Computed values

compound & case & theory & remark & BE(Zr 3d5/2) relative to E$_{vac}$ of the surface prior to adsorption (single-line experimental calibration) [eV] \\
\hline
monoclinic ZrO$_2$(001) after fluorination, with 7.5 F atoms/nm² in bridge sites & surface Zr atom (bonded to 4 O and 2 F, and to Cl of the adsorbate; 0.9 Å below the adsorbate-free surface's top heavy atom) beside reacted SiMe3Cl (split into C3H9Si (on O) and Cl (on Zr)), coverage 0.93 × 10¹⁴ cm⁻² & PBEsol ΔSCF on r2SCAN+rVV10 geometries & its lab check passed, but had no case like this; its calibration, in a metal, may not carry over; other products may be lower; less sure for a transition metal in a compound & 187.76 \\